hydroxylated α-Al2O3(0001), with 15.3 bridging OH per nm², etch step *Al + *OH + HF(g) + HF(g) → *Al-F + HF(g) + H2O(g) (HF turning OH into H2O, with a second HF as the proton's relay), 1.37 nm² cell by HSE06-D3(BJ)//r2SCAN+rVV10 (remark: not checked against measurements; a barrierless path may exist; a higher saddle may lie on the way; a lower path may exist; a surface atom is also pulled from its site; the saddle covers only a later part of the step) → E$_{a}$ from the adsorbed state 1.78 eV, E$_{TS}$ − E$_{separated}$ reactants 0.24 eV
MgO(111) hydroxylated to 13.1 bridging OH per nm², reaction O-H* + TiCl4 → O-TiCl3* + HCl (first ligand exchange), 0.91 nm² cell by r2SCAN+rVV10 (remark: this method missed its lab check on barriers; a lower path may exist; the path was followed in a higher electronic state; the saddle may be that of another motion) → reaction barrier starting from an intermediate, E$_{act}$ 0.21 eV, E$_{TS}$ − E(separated reactants) -0.36 eV, energy barrier of the reverse surface reaction, from adsorbed products 1.71 eV, overall activation energy, largest rise from any state to a later one, with desorption included 0.46 eV
β-Si$_{3}$N$_{4}$(0001) surface with 6.0 NH$_{2}$/nm² and 6.0 NH/nm², reaction N-H* + NiCp2 → N-Ni(C5H5)* + CpH (first ligand exchange), 1.50 nm² cell by r2SCAN+rVV10 (remark: this method missed its lab check on barriers; a second program differs on some of this step's energies) → E$_{a}$ from the adsorbed state 1.78 eV, E$_{TS}$ − E(separated reactants) 1.27 eV, energy barrier of the reverse surface reaction, from adsorbed products 0.64 eV, overall activation energy, largest rise from any state to a later one, with desorption included 1.78 eV
W(110) with 0.9 F per nm² on its terrace, etch step *WO2F + *F → WO2F2(g) (the W is an adatom, and takes F from the terrace), 1.13 nm² cell by rev-vdW-DF2//r2SCAN+rVV10 (remark: not checked against measurements; a higher saddle may lie on the way; the saddle may be that of another motion) → energy barrier 0.18 eV, transition-state energy relative to the adsorbed products 0.23 eV, overall energy barrier, desorption included (largest energy rise from any state to any later state) 3.85 eV
(100) facet of HfF$_{4}$, ligand transfer F* + SiCl4 → Cl* + SiFCl3, which hands Cl to a top Hf atom (originally bonded to 6 F; already with 2 Cl in place of as many F), 1.52 nm² cell by HSE06-D3(BJ)//r2SCAN+rVV10 (remark: r2SCAN+rVV10 missed its lab check on barriers) → E$_{a}$ from the adsorbed state 1.40 eV, E$_{TS}$ − E$_{separated}$ reactants 0.96 eV, overall energy barrier, desorption included (largest energy rise from any state to any later state) 1.40 eV
OH-terminated α-cristobalite SiO$_{2}$(101) with 4.9 OH nm⁻² as single silanols, reaction O-H* + GeF4 → O-GeF3* + HF (first ligand exchange), 1.63 nm² cell by r2SCAN+rVV10 (remark: this method missed its lab check on barriers; the saddle covers only part of the step) → activation energy E$_{a}$ measured from the adsorbed state 0.53 eV, barrier height measured from the separated reactants -0.21 eV, overall activation energy (maximum energy increase from any state to any later state, including desorption) 0.63 eV
Cl-covered Ge(001)-2×1, reaction Ge2H6(g) + Cl* → GeH3* + GeH3Cl(g) (exchange with a surface group; the two bonds swap partners) at a surface Ge atom, 2.56 nm² cell by HSE06-D3(BJ)//r2SCAN+rVV10 (remark: not checked against measurements; a higher saddle may lie on the way; the saddle covers only a later part of the step) → E$_{a}$ from the adsorbed state 1.93 eV, E$_{TS}$ − E(separated reactants) 1.61 eV, overall activation energy, largest rise from any state to a later one, with desorption included 1.93 eV
H-terminated GaN(000$\bar{1}$), reaction GaCl(g) + H* → GaHCl* (insertion in a surface bond) at a surface N atom, H on three top atoms in four, 1.05 nm² cell by HSE06-D3(BJ)//r2SCAN+rVV10 (remark: not checked against measurements) → E$_{a}$ from the adsorbed state 1.95 eV, E$_{TS}$ − E(separated reactants) 0.27 eV, activation energy for the back reaction 1.33 eV
Si(110) with a single fluorine atom chemisorbed on each first-layer silicon atom, etch step (*Si)(*SiF)2SiF + H2O(g) → (*Si)(*SiF)2Si(OH) + HF(g) (H2O replacing F), 1.25 nm² cell by HSE06-D3(BJ)//r2SCAN+rVV10 with a ωB97M-V cluster correction (remark: r2SCAN+rVV10 missed its lab check on barriers) → E$_{a}$ (from the adsorbed state) 1.21 eV, energy of the transition state with respect to the infinitely separated reactants 0.86 eV, backward activation energy E$_{a}$,b (adsorbed products as reference) 0.38 eV
Si(001)-2x1:Cl containing one P atom in the subsurface position right below the reaction site, reaction SiCl2(g) + Cl* → SiCl3* (insertion in a surface bond) at a surface Si atom, 2.36 nm² cell by rev-vdW-DF2//r2SCAN+rVV10 (remark: not checked against measurements) → activation energy (largest minimum-to-saddle rise) 0.25 eV, E$_{TS}$ − E(separated reactants) -0.01 eV, E$_{a}$,rev (largest minimum-to-saddle rise) 1.17 eV
Co(0001) clean surface, reaction AlMe2(OiPr) → AlMe(OiPr)* + Me* (dissociative adsorption), 0.84 nm² cell by RPBE//r2SCAN+rVV10 (remark: r2SCAN+rVV10 missed its lab check on barriers; a higher saddle may lie on the way; the saddle covers only a later part of the step) → activation energy from the start of the reaction path 0.00 eV, E$_{TS}$ − E(separated reactants) -0.07 eV
2×1 reconstruction of the clean Si(001) surface, reaction SnH4(g) → SnH3* + H* (dissociative adsorption) at the two atoms of one dimer (bare Ge and bare Ge), 2.36 nm² cell by r2SCAN+rVV10 (remark: this method missed its lab check on barriers) → E$_{a}$ from the adsorbed state 0.24 eV
N-adatom 2×2 surface of InN(0001), covered with H, reaction CH3(g) + H* → CH4(g) (abstraction by a radical) at a surface N adatom, 1.30 nm² cell by r2SCAN+rVV10 (remark: this method missed its lab check on barriers; a higher saddle may lie on the way; an electron probably moves on adsorption; the barrier may be largely the molecule's release from another site; the surface has already gained unpaired spins) → E$_{a}$ from the adsorbed state 1.15 eV
fluorine-terminated (110) face of rutile SnO$_{2}$ with 4.7 bridging and 4.7 singly coordinated F per nm², etch step *SnF + *O + HF(g) + H2O(g) → *SnF-F + *O-H + H2O(g), where F is shared with Sn and Sn (HF splitting its H-F bond over SnF and O, with H2O as the proton's relay), 1.29 nm² cell by HSE06-D3(BJ)//r2SCAN+rVV10 (remark: not checked against measurements; a barrierless path may exist; a higher saddle may lie on the way; sensitive to the slab's thickness; the products lie above the transition state; the saddle covers only a later part of the step) → activation energy from the initial state 0.21 eV, E$_{TS}$ − E$_{separated}$ reactants -0.86 eV
hydroxylated wurtzite ZnO(10-10), with 3.0 terminal OH, 3.0 bridging OH and 3.0 H2O per nm², etch step *Zn + *OH + HF(g) + HF(g) → *Zn-F + HF(g) + H2O(g) (HF turning OH into H2O, with a second HF as the proton's relay), 1.34 nm² cell by RPBE//r2SCAN+rVV10 (remark: not checked against measurements; a barrierless path may exist; a higher saddle may lie on the way; the saddle covers only a later part of the step) → activation energy relative to the start of the reaction path 0.02 eV, energy of the transition state with respect to the infinitely separated reactants -0.69 eV, overall activation energy (maximum energy rise from any state to any later state, desorption included) 0.66 eV
Ni(111) clean surface, reaction N2H4 → NHNH2* + H* (dissociative adsorption), 0.83 nm² cell by r2SCAN+rVV10 (remark: this method missed its lab check on barriers) → E$_{a}$ from the adsorbed state 0.94 eV, E$_{TS}$ − E(separated reactants) -0.51 eV, activation energy for the back reaction 1.49 eV
a-SiC:H (42 at.% H, Si$_{40}$C$_{44}$H$_{60}$), reaction Si-C + H2S → Si-SH + H-C of one molecule with one Si-C bond, at the bond with the lowest transition state found by PBE0-D3(BJ) on r2SCAN+rVV10 geometries (remark: barely checked against measurements; the glass is a bond-switching model; probably about 0.2 eV too low, to judge by coupled cluster on molecules) → barrier height from the molecule's lowest-energy configuration adjacent to the bond 1.07 eV
clean AlSb(110), reaction GaCl3(g) → GaCl2* + Cl* (dissociative adsorption; GaCl2 goes to the Sb atom and Cl to the Al atom) at two bonded surface atoms (bare Al and bare Sb), 1.61 nm² cell by r2SCAN+rVV10 (remark: this method missed its lab check on barriers; the saddle may be that of another motion) → E$_{a}$ from the adsorbed state 0.58 eV, E$_{TS}$ − E(separated reactants) -1.95 eV
hydroxylated hexagonal La$_{2}$O$_{3}$(0001) (10.0 OH nm⁻²), reaction O-H* + O-AlMeCl* → (O)2AlCl* + CH4 (later ligand exchange; following O-H* + AlMe2Cl → O-AlMeCl* + CH4; the grafted Al is bonded to one O and one OH of the surface), 1.20 nm² cell by r2SCAN+rVV10 (remark: this method missed its lab check on barriers) → activation energy E$_{a}$ 1.86 eV, energy barrier of the reverse surface reaction, from adsorbed products 0.90 eV
otherwise hydrogen-terminated Ge(110) surface, reaction Br* + H* → HBr(g) (recombinative desorption) at two top atoms that face each other across a trough (Ge-Br and Sn-H), 1.36 nm² cell by HSE06-D3(BJ)//r2SCAN+rVV10 (remark: r2SCAN+rVV10 missed its lab check on barriers; no saddle was found) → activation energy E$_{a}$ 2.34 eV, overall activation energy, largest rise from any state to a later one, with desorption included 2.34 eV
amorphous-phase LaAlO$_{3}$, reaction Al-O + NH3 → Al-NH2 + H-O of one molecule with one Al-O bond, at the bond with the lowest transition state found by r2SCAN+rVV10 (remark: barely checked against measurements; a learned potential made the glass; probably about 0.2 eV too low, to judge by coupled cluster on molecules; the search is unsure in glasses with a metal) → barrier height from the molecule's lowest-energy configuration adjacent to the bond 0.88 eV
GaP(110) slab, otherwise clean, reaction Cl* + H* → HCl(g) (recombinative desorption) at two bonded surface atoms (Ga-Cl and P-H), 1.25 nm² cell by HSE06-D3(BJ)//r2SCAN+rVV10 (remark: r2SCAN+rVV10 missed its lab check on barriers) → E$_{a}$ 1.54 eV, reverse energy barrier from the product state before desorption 0.31 eV, overall activation energy (maximum energy increase from any state to any later state, including desorption) 1.62 eV
clean GaAs(110) surface, etch step *AsH + HF(g) → F (on 1 Ga) + *AsH-H (HF splitting its H-F bond; once the site has reacted with 1 HF), 1.35 nm² cell by HSE06-D3(BJ)//r2SCAN+rVV10 (remark: not checked against measurements) → E$_{a}$ (from the adsorbed state) 1.38 eV, energy of the transition state with respect to the infinitely separated reactants 0.54 eV, energy barrier for the reverse reaction 0.47 eV
(110) facet of MgF$_{2}$, ligand transfer F* + AlCl(CH3)2 → Cl* + AlF(CH3)2, which hands Cl to a top Mg atom (originally bonded to 5 F), 1.58 nm² cell by ωB97M-V//r2SCAN+rVV10 (remark: r2SCAN+rVV10 missed its lab check on barriers; no saddle was found; the ligand ends on another atom) → E$_{a}$ from the adsorbed state 2.02 eV
(110) facet of ZnF$_{2}$, ligand transfer F* + AlCl3 → Cl* + AlFCl2, which hands Cl to a top Zn atom (originally bonded to 5 F), 1.65 nm² cell by ωB97M-V//r2SCAN+rVV10 (remark: r2SCAN+rVV10 missed its lab check on barriers; no saddle was found) → E$_{a}$ from the adsorbed state 2.30 eV
amorphous-phase Na$_{2}$Si$_{2}$O$_{5}$, reaction Si-O + HF → Si-F + H-O of one molecule with one Si-O bond, at one 1.61 Å bond picked as typical, with the attacked Si bonded to 4 O, and the leaving O to 2 Si at an angle of 162° to the bond by rev-vdW-DF2 on r2SCAN+rVV10 geometries (remark: barely checked against measurements; a learned potential made the glass; other bonds change too; probably about 0.2 eV too low, to judge by coupled cluster on molecules; the search is unsure in glasses with a metal; includes the molecule's move from another atom, where it may react more easily; leaves out any barrier to the bond's final parting; a higher saddle may lie on the way) → barrier height from the molecule's lowest-energy configuration adjacent to the bond 0.90 eV
AlN(10$\bar{1}$0) with each surface Al terminated by one F and each surface N by one H, etch step *Al + *NH2 + HF(g) → *Al-F + NH3(g) (HF turning NH2 into NH3; once the site has reacted with 1 HF), 0.93 nm² cell by RPBE//r2SCAN+rVV10 (remark: not checked against measurements; a higher saddle may lie on the way; the saddle covers only a later part of the step) → E$_{a}$ (from the adsorbed state) -0.04 eV, energy of the transition state with respect to the infinitely separated reactants -0.22 eV, overall activation energy (maximum energy rise from any state to any later state, desorption included) 0.48 eV
fluorine-terminated m-HfO$_{2}$($\bar{1}$11) with a F surface density of 18.3 nm⁻², ligand transfer F* + SiF2Cl2 → Cl* + SiF3Cl, which hands Cl to a top Hf atom (originally bonded to 5 F and 3 O), 1.31 nm² cell by rev-vdW-DF2//r2SCAN+rVV10 (remark: r2SCAN+rVV10 missed its lab check on barriers; the barrier may be largely the molecule's release from another site; the starting site has a lower form; the surface is metastable, as it has a lower form) → E$_{a}$ from the adsorbed state 1.05 eV, E$_{TS}$ − E$_{separated}$ reactants 0.70 eV, transition-state energy relative to the adsorbed products 0.56 eV
amorphous Ta2O5 with 4.7 OH per nm², reaction O-Ti(OiPr)3* + H2O → O-Ti(OH)(OiPr)2* + iPrOH (co-reactant's ligand exchange; following O-H* + Ti(OiPr)4 → O-Ti(OiPr)3* + iPrOH; the grafted Ti is bonded to two O and one OH of the surface), 1.27 nm² cell by ωB97M-V//r2SCAN+rVV10 (remark: r2SCAN+rVV10 missed its lab check on barriers; one patch of a glass that a learned potential made; the barrier may be largely the molecule's release from another site) → E$_{a}$ from the adsorbed state 1.07 eV, E$_{TS}$ − E(separated reactants) 0.35 eV, energy barrier of the reverse surface reaction, from adsorbed products 0.09 eV
(111) facet of CdF$_{2}$, ligand transfer F* + BCl3 → Cl* + BFCl2, which hands Cl to a top Cd atom (originally bonded to 7 F), 1.50 nm² cell by HSE06-D3(BJ)//r2SCAN+rVV10 (remark: r2SCAN+rVV10 missed its lab check on barriers; a barrierless path may exist; the saddle may be that of another motion) → E$_{a}$ from the adsorbed state 0.10 eV, E$_{TS}$ − E$_{separated}$ reactants -1.48 eV, transition-state energy relative to the adsorbed products 0.25 eV
amorphous-phase TiO$_{2}$, reaction Ti-O + HCl → Ti-Cl + H-O of one molecule with one Ti-O bond, at one 1.92 Å bond picked for a low transition state, with the attacked Ti bonded to 5 O, and the leaving O to 3 Ti at angles of 101° and 131° to the bond by r2SCAN+rVV10 (remark: barely checked against measurements; a learned potential made the glass; probably about 0.2 eV too low, to judge by coupled cluster on molecules; the search is unsure in glasses with a metal; next to no barrier is left with zero-point energy; the attacked bond doesn't fully break) → barrier height from the molecule's lowest-energy configuration adjacent to the bond 0.02 eV
amorphous-phase ZnSnO$_{3}$, reaction Zn-O + H2 → Zn-H + H-O of one molecule with one Zn-O bond, at one 2.07 Å bond picked as typical, with the attacked Zn bonded to 4 O, and the leaving O to 3 Zn and 1 Sn at angles of 80°, 109° and 125° to the bond by r2SCAN+rVV10 (remark: barely checked against measurements; a learned potential made the glass; other bonds change too; probably about 0.2 eV too low, to judge by coupled cluster on molecules; the search is unsure in glasses with a metal; reducing the cations instead may be far more favourable; includes the molecule's move from another atom, where it may react more easily; a higher saddle may lie on the way) → barrier height from the molecule's lowest-energy configuration adjacent to the bond 1.18 eV